compound & space group & functional & result \\
\hline
ZrTa & P4/nmm & r²SCAN & elastic constant (C11) 197 GPa; elastic constant (C12) 83.6 GPa; elastic constant (C13) 97.5 GPa; elastic constant (C33) 162 GPa; elastic constant (C44) 53.3 GPa; elastic constant (C66) 52.1 GPa \\
EuReH₉ & P6₃/mmc & r²SCAN & formation energy -0.30 eV per atom \\
Ba₂MnPd₄As₃ & P4̄m2 & r²SCAN & formation energy -0.77 eV per atom \\
GdRe₄Si₂ & Pnnm & r²SCAN & electrons per atom (filled shells, Si 3p) 2.9; band centre from the Fermi level (filled shells, Si 3p) -4.17 eV \\
LuScCoSi₂ & C2/m & r²SCAN & quadrupole coupling size (Sc) 2.81 MHz; highest NQR line (Sc) 0.583 MHz; field gradient Vzz (Co) 4.06 ×10²¹ V/m²; field gradient's asymmetry (Co) 0.77; quadrupole coupling size (Co) 41.3 MHz; highest NQR line (Co) 8.28 MHz \\
ScCoBC & P4/nmm & r²SCAN & states at the Fermi level per eV per atom of its element (Sc 3d) 0.18; states at the Fermi level per eV per atom of its element (Co 3d) 1.12; states at the Fermi level per eV per atom of its element (B 2p) 0.15; states at the Fermi level per eV per atom of its element (C 2p) 0.18 \\
WMo₂ & Cmmm & r²SCAN & volume 15.7 Å³ per atom \\
Rb₃TlNp₂S₆ & C2/m & r²SCAN+rVV10 & electron density of states mass 14 m_e; effective density of conduction states at 300 K 1.4e+21 per cm³; distance to the next conduction band of its spin 0.10 eV; hole mass 2.1 m_e; hole density of states mass 2.5 m_e; effective density of valence states at 300 K 9.7e+19 per cm³ \\
HoB2 & P6/mmm & r²SCAN & field gradient Vzz (B) 0.33 ×10²¹ V/m²; field gradient's asymmetry (B) 0.00; quadrupole coupling size (B) 0.328 MHz; highest NQR line (B) 0.164 MHz \\
C9H12N4O & P-1 & r²SCAN+rVV10 & electron mass (at 4° from a) 1.0 m_e; electron mass (at 18° from [01−1]) 13 m_e; electron mass (at 17° from [1−1−1]) 22 m_e \\
C12H20N4O12P4 & P-1 & r²SCAN+rVV10 & elastic constant (C45) -2.5 GPa; elastic constant (C46) 0.5 GPa; elastic constant (C56) -5.7 GPa \\
Sr2YAgCu2O7 & Ima2 & r²SCAN+U & net magnetic moment 0.00 μB per atom \\
TaCuAu₄ & P4/mmm & r²SCAN & permittivity at 633 nm (ε1) -13; permittivity at 633 nm (ε2) 15 \\
antiperovskite Mn₃IrN & - & r²SCAN & plasma frequency 3.25 eV; rms Fermi velocity 3.93 ×10⁵ m/s; resistivity times mean free path 20.8 ×10⁻¹⁶ Ω m² \\
Sr₂Pd₄BiAs₃ & P4̄m2 & r²SCAN & colour CIELAB (L*) 76; colour CIELAB (a*) 5; colour CIELAB (b*) 32; colour CIELAB (C*) 32 \\
Ba₂AsF₇ & C2/c & r²SCAN shifted to the HSE06 gap & refractive index at long wavelengths 1.58; electronic permittivity 2.50; refractive index at 589 nm 1.60; birefringence at long wavelengths 0.049; birefringence at 589 nm 0.052; Abbe number 59 \\
LaNi₂GaSi & P4/nmm & r²SCAN & resistivity times mean free path along worst axis 20.6 ×10⁻¹⁶ Ω m² \\
Pb2EuS3 & P-3m1 & r²SCAN+rVV10 & permittivity at 633 nm (ε1) 9.6; permittivity at 633 nm (ε2) 2.4 \\
La₆NiRh₂ & P2₁/c & r²SCAN & formation energy -0.44 eV per atom \\
Ba₂MnPdO₆ & R3̄m & HSE06 & sizes of the largest moments within atomic spheres (Mn) 2.64 μB \\
Ca₂Au₃Ga₂ & C2/m & r²SCAN & electrons per atom (filled shells, Au 5d) 9.7; band centre from the Fermi level (filled shells, Au 5d) -4.95 eV; electrons per atom (filled shells, Ga 4s) 1.5; band centre from the Fermi level (filled shells, Ga 4s) -6.34 eV; electrons per atom (filled shells, Ga 4p) 2.8; band centre from the Fermi level (filled shells, Ga 4p) -2.86 eV \\
Hf2Ni2GaBi & I-42d & r²SCAN & electron mass (in the ab plane) 0.46 m_e; electron mass (along c) 1.4 m_e \\
Na₃AlSb₂ & Ibam & r²SCAN+rVV10 & electron density of states mass 0.89 m_e; effective density of conduction states at 300 K 2.1e+19 per cm³; distance to the next conduction band 0.81 eV; hole mass 0.81 m_e; hole density of states mass 1.3 m_e; effective density of valence states at 300 K 3.6e+19 per cm³ \\
Mg5Ga4Bi & P4/mmm & r²SCAN & electrons per atom (filled shells, Bi 6p) 3.8; band centre from the Fermi level (filled shells, Bi 6p) -3.15 eV \\